polar o-phase (Pca21) HfO2 (111) film with 5 layers of metal ions and vacuum on both sides, bulk P ∥ c, 1×2 cell, 3 × [OH⁻(ads) on the +P face, H⁺(ads) on the −P face] per 90 Å² cell by r2SCAN on r2SCAN+rVV10 geometries (remark: not checked against measurements; sensitive to the arrangement of H) → vacuum level at the polarization's positive face minus that at its negative face 0.85 eV
polar o-phase (Pca21) ZrO2 (011) film with 4 layers of metal ions and vacuum on both sides, polar axis along c, 3 H2O adsorbed on each surface and 1 H⁺ transferred from the positive to the negative surface per 38 Å² cell by HSE06 on r2SCAN+rVV10 geometries (remark: not checked against measurements; some molecules are loosely bound and turn easily; sensitive to the arrangement of H) → vacuum level at the polarization's positive face minus that at its negative face 0.10 eV
a free-standing (001) film of 6 cation layers cut from polar orthorhombic (Pca21) Hf0.5Zr0.5O2, polar axis c, Hf and Zr in alternate planes, with 1 HCl taken up on each face per 26 Å² cell, faces named by its polarization as cut by LDA on r2SCAN+rVV10 geometries (remark: not checked against measurements; the film left that phase as it relaxed, and what it became depends on the search; sensitive to the arrangement of H) → vacuum level at the polarization's positive face minus that at its negative face 0.00 eV